Task: estimate the r²SCAN+rVV10 result for a free-standing (111) film of 5 cation layers cut from cubic P-43m ZrO2 (at +3% biaxial strain, bare, held to its symmetry) (remark: not checked against measurements; keeps its phase only while its symmetry is held).
Answer: spacing between cation layers 1 and 2 (counted from the polarization's positive face) 2.813 Å, spacing between cation layers 2 and 3 (counted from the polarization's positive face) 2.858 Å, spacing between cation layers 3 and 4 (counted from the polarization's positive face) 2.854 Å and spacing between cation layers 4 and 5 (counted from the polarization's positive face) 2.812 Å

Task: estimate the r²SCAN+rVV10 result for an antipolar o-HfO2 (010) film (Pbca, freestanding, 6 cation layers thick) (-1.5% biaxially strained bare slab, indexed to a 10.0 × 5.2 × 5.0 Å cell) (remark: not checked against measurements).
Answer: spacing between cation layers 1 and 2 (counted from the surface, mean of both faces) 2.588 Å, spacing between cation layers 2 and 3 (counted from the surface, mean of both faces) 2.652 Å and spacing between cation layers 3 and 4 (counted from the surface, mean of both faces) 2.630 Å

Task: estimate the r²SCAN+rVV10 result for a free-standing (001) film of 6 cation layers cut from polar orthorhombic (Pca21) Hf0.5Zr0.5O2 (polar axis c, Hf and Zr in alternate planes, 1×2 cell, with 1 × (OH⁻ added on the positive face and H⁺ added on the negative face) per 53 Å² cell) (remark: not checked against measurements).
Answer: spacing between cation layers 1 and 2 (counted from the polarization's positive face) 2.481 Å, spacing between cation layers 2 and 3 (counted from the polarization's positive face) 2.566 Å, spacing between cation layers 3 and 4 (counted from the polarization's positive face) 2.543 Å, spacing between cation layers 4 and 5 (counted from the polarization's positive face) 2.581 Å and spacing between cation layers 5 and 6 (counted from the polarization's positive face) 2.533 Å

Task: estimate the r²SCAN+rVV10 result for a free-standing (01-12) film of 7 cation layers cut from α (corundum, R-3c) Ga2O3 (indexed on a 5.0 × 5.0 × 13.4 Å cell, bare) (remark: not checked against measurements).
Answer: spacing between cation layers 1 and 2 (counted from the face with the higher vacuum level) 1.944 Å, spacing between cation layers 2 and 3 (counted from the face with the higher vacuum level) 1.555 Å, spacing between cation layers 3 and 4 (counted from the face with the higher vacuum level) 2.094 Å, spacing between cation layers 4 and 5 (counted from the face with the higher vacuum level) 1.514 Å, spacing between cation layers 5 and 6 (counted from the face with the higher vacuum level) 2.168 Å and spacing between cation layers 6 and 7 (counted from the face with the higher vacuum level) 1.376 Å

Q: What does r²SCAN+rVV10 give for brookite TiO2(010) (Pbca, free-standing slab, 4 cation layers) (indices defined for lattice constants 9.2, 5.4, 5.1 Å, nothing adsorbed) (remark: not checked against measurements)?
A: The spacing between cation layers 1 and 2 (counted from the surface, mean of both faces) is 2.691 Å and the spacing between cation layers 2 and 3 (counted from the surface, mean of both faces) is 2.724 Å.

Q: What does r²SCAN+rVV10 give for a free-standing wurtzite (P6_3mc) ZnO(11-20) slab with 10 cation layers (HF coverage of 3 per 29 Å² on each side) (remark: not checked against measurements)?
A: The spacing between cation layers 1 and 2 (counted from the surface, mean of both faces) is 1.805 Å, the spacing between cation layers 2 and 3 (counted from the surface, mean of both faces) is 1.558 Å, the spacing between cation layers 3 and 4 (counted from the surface, mean of both faces) is 1.647 Å, the spacing between cation layers 4 and 5 (counted from the surface, mean of both faces) is 1.596 Å and the spacing between cation layers 5 and 6 (counted from the surface, mean of both faces) is 1.631 Å.

Q: What does r²SCAN+rVV10 give for a free-standing α-PbO2-type (Pbcn) SnO2(100) slab with 8 cation layers (indices defined for lattice constants 4.7, 5.7, 5.2 Å, nothing adsorbed) (remark: not checked against measurements)?
A: The spacing between cation layers 1 and 2 (counted from the surface, mean of both faces) is 2.337 Å, the spacing between cation layers 2 and 3 (counted from the surface, mean of both faces) is 2.351 Å, the spacing between cation layers 3 and 4 (counted from the surface, mean of both faces) is 2.357 Å and the spacing between cation layers 4 and 5 (counted from the surface, mean of both faces) is 2.354 Å.

Q: What does r²SCAN+rVV10 give for an unsupported ultrathin film of rutile-phase GeO2 (P42/mnm) consisting of 4 cation planes parallel to (110) (2×1 slab, coverage of 4 H2O per 36 Å² on each face) (remark: not checked against measurements)?
A: The spacing between cation layers 1 and 2 (counted from the surface, mean of both faces) is 3.117 Å and the spacing between cation layers 2 and 3 (counted from the surface, mean of both faces) is 3.114 Å.